DFT results

r²SCAN run on AuRhS2 in R-3m, rhombohedral finished: elastic Debye temperature = 269.3 K